Calculated properties

Si dangling bond (three O back bonds) near the interface of SiO<sub>2</sub> with the polar faces of 4H-SiC, 4.6 Å into the amorphous SiO2 from interface 1, the Si face, (0001), of 4H-SiC against SiO2, total charge 0, reaction: Si• + HCl → Si-Cl + H by RPBE + transition-state theory with a kT/h prefactor (remark: one path at one site in one model; not checked against measurements) => log10 of the zero-point-energy-corrected forward reaction frequency in Hz (s⁻¹) at 125 °C 8.2, log10 of the zero-point-energy-corrected forward reaction frequency in Hz (s⁻¹) at 400 °C 10.4, log10 k_−1 (k_−1 in s⁻¹, reverse step, ZPE-corrected) at 125 °C 7.0, log10 k_−1 (k_−1 in s⁻¹, reverse step, ZPE-corrected) at 400 °C 9.6
regular Si-Si bond site near the interface in model 2 of the SiO<sub>2</sub>/Si(001) stack, 1.9 Å into the Si from interface 1, total charge 0, reaction: Si-Si + H2 → Si-H + H-Si by r²SCAN + transition-state theory with a kT/h prefactor (remark: one path at one site in one model; not checked against measurements) => log10 of the zero-point-energy-corrected forward reaction frequency in Hz (s⁻¹) at 125 °C -10.0, log10 of the zero-point-energy-corrected forward reaction frequency in Hz (s⁻¹) at 400 °C -0.4, log10 k_−1 (k_−1 in s⁻¹, reverse step, ZPE-corrected) at 125 °C -9.7, log10 k_−1 (k_−1 in s⁻¹, reverse step, ZPE-corrected) at 400 °C -0.2
unsaturated bond on a Si atom bonded to three O atoms, close to the interface of SiO<sub>2</sub> on Si<sub>0.75</sub>Ge<sub>0.25</sub>(001) strained to match Si, 3.6 Å into the amorphous SiO2 from interface 2, total charge 0, reaction: Si-H + H′2 → Si-H′ + HH′ by r²SCAN + transition-state theory with a kT/h prefactor (remark: one path at one site in one model; the same calculation in HSE06 missed its lab check) => log10 of the zero-point-energy-corrected forward reaction frequency in Hz (s⁻¹) at 125 °C -16.5, log10 of the zero-point-energy-corrected forward reaction frequency in Hz (s⁻¹) at 400 °C -4.3, log10 k_−1 (k_−1 in s⁻¹, reverse step, ZPE-corrected) at 125 °C -21.1, log10 k_−1 (k_−1 in s⁻¹, reverse step, ZPE-corrected) at 400 °C -7.0
regular Zn-O bond near the a-Al<sub>2</sub>O<sub>3</sub>/a-InGaZn<sub>4</sub>O<sub>7</sub> interface, 0.2 Å into the amorphous Al2O3 from interface 1, total charge 0, reaction: Zn-O + H2 → Zn-H + H-O by r²SCAN + transition-state theory with a kT/h prefactor (remark: one path at one site in one model; not checked against measurements) => log10 of the zero-point-energy-corrected forward reaction frequency in Hz (s⁻¹) at 125 °C -8.5, log10 of the zero-point-energy-corrected forward reaction frequency in Hz (s⁻¹) at 400 °C 0.5, log10 k_−1 (k_−1 in s⁻¹, reverse step, ZPE-corrected) at 125 °C 8.6, log10 k_−1 (k_−1 in s⁻¹, reverse step, ZPE-corrected) at 400 °C 10.6
O vacancy near the SiO<sub>2</sub>/Si<sub>0.5</sub>Ge<sub>0.5</sub>(001) interface, with Si<sub>0.5</sub>Ge<sub>0.5</sub> strained to Si, 0.9 Å into the Si0.5Ge0.5 from interface 1, total charge 0, reaction: Si-Si + H2 → Si-H + H-Si by HISS + transition-state theory with a kT/h prefactor (remark: one path at one site in one model; the reactants have a lower arrangement; not checked against measurements) => log10 of the zero-point-energy-corrected forward reaction frequency in Hz (s⁻¹) at 125 °C -6.5, log10 of the zero-point-energy-corrected forward reaction frequency in Hz (s⁻¹) at 400 °C 1.7
an O vacancy near the interface of HfO2/SiO2 on Si(001), 0.7 Å into the amorphous SiO2 from interface 1, the upper (001) face of Si against SiO2, total charge 0, reaction: Si-Si + HF → Si-F + H-Si by r²SCAN + transition-state theory with a kT/h prefactor (remark: one path at one site in one model; an end point may not be fully relaxed; the reactants have a lower arrangement; not checked against measurements) => log10 of the zero-point-energy-corrected forward reaction frequency in Hz (s⁻¹) at 125 °C 1.3, log10 of the zero-point-energy-corrected forward reaction frequency in Hz (s⁻¹) at 400 °C 6.3
V_O near the a-SiO<sub>2</sub>/a-InGaZnO<sub>4</sub> interface, model 2, 2.3 Å into the amorphous InGaZnO4 from interface 1, total charge +2, reaction: H in the O vacancy + H on a nearby anion → the vacancy + H2 by HISS + transition-state theory with a kT/h prefactor (remark: one path at one site in one model; an end point may not be fully relaxed; may include a change elsewhere in the stack; the path dips below its start; the reactants have a lower arrangement; no saddle lies above both ends; not checked against measurements) => log10 of the zero-point-energy-corrected forward reaction frequency in Hz (s⁻¹) at 125 °C -3.6, log10 of the zero-point-energy-corrected forward reaction frequency in Hz (s⁻¹) at 400 °C 3.4
Si<sub>4</sub>O<sub>5</sub>N<sub>2</sub>/Si(001) interface with a nearby oxygen vacancy, 0.3 Å into the amorphous Si4O5N2 from interface 1, total charge 0, reaction: Si-Si + HF → Si-F + H-Si by r²SCAN + transition-state theory with a kT/h prefactor (remark: one path at one site in one model; the reactants have a lower arrangement; not checked against measurements) => log10 of the zero-point-energy-corrected forward reaction frequency in Hz (s⁻¹) at 125 °C 10.1, log10 of the zero-point-energy-corrected forward reaction frequency in Hz (s⁻¹) at 400 °C 11.5
regular O atom near the interface of amorphous SiO2 on β-Ga2O3(-201), 1.2 Å into the β-Ga2O3 from interface 2, total charge +1, reaction: O-H → H on another O, sought towards the channel's middle by r²SCAN + transition-state theory with a kT/h prefactor (remark: one path at one site in one model; not checked against measurements) => log10 of the zero-point-energy-corrected forward reaction frequency in Hz (s⁻¹) at 125 °C 3.8, log10 of the zero-point-energy-corrected forward reaction frequency in Hz (s⁻¹) at 400 °C 7.8, log10 k_−1 (k_−1 in s⁻¹, reverse step, ZPE-corrected) at 125 °C 0.7, log10 k_−1 (k_−1 in s⁻¹, reverse step, ZPE-corrected) at 400 °C 5.9
Ge dangling bond back-bonded to three Ge atoms near the GeO<sub>2</sub>/Ge(001) interface, 1.5 Å into the Ge from interface 2, total charge 0, reaction: Ge• + H2 → Ge-H + H by HSE06 + transition-state theory with a kT/h prefactor (remark: one path at one site in one model; the released atom ends up bonded, not free; the reactants have a lower arrangement; not checked against measurements) => log10 of the zero-point-energy-corrected forward reaction frequency in Hz (s⁻¹) at 125 °C 4.2, log10 of the zero-point-energy-corrected forward reaction frequency in Hz (s⁻¹) at 400 °C 8.0
an N vacancy near the interface of SiO2 on the polar faces of GaN, 3.9 Å into the GaN from interface 1, the Ga face, (0001), of GaN against SiO2, total charge +2, reaction: H in the N vacancy → the vacancy + H on a nearby anion by HSE06 + transition-state theory with a kT/h prefactor (remark: one path at one site in one model; not checked against measurements) => log10 of the zero-point-energy-corrected forward reaction frequency in Hz (s⁻¹) at 125 °C -15.3, log10 of the zero-point-energy-corrected forward reaction frequency in Hz (s⁻¹) at 400 °C -3.5, log10 k_−1 (k_−1 in s⁻¹, reverse step, ZPE-corrected) at 125 °C -1.8, log10 k_−1 (k_−1 in s⁻¹, reverse step, ZPE-corrected) at 400 °C 4.4
near-interfacial V_O in an amorphous HfO<sub>2</sub>/Al<sub>2</sub>O<sub>3</sub> bilayer, both layers amorphous, 1.9 Å into the amorphous Al2O3 from interface 1, total charge 0, reaction: the O vacancy + H2 → 2 H on its cations by r²SCAN+rVV10 + transition-state theory with a kT/h prefactor (remark: one path at one site in one model; not checked against measurements) => log10 of the zero-point-energy-corrected forward reaction frequency in Hz (s⁻¹) at 125 °C 3.8, log10 of the zero-point-energy-corrected forward reaction frequency in Hz (s⁻¹) at 400 °C 7.8, log10 k_−1 (k_−1 in s⁻¹, reverse step, ZPE-corrected) at 125 °C -11.5, log10 k_−1 (k_−1 in s⁻¹, reverse step, ZPE-corrected) at 400 °C -1.3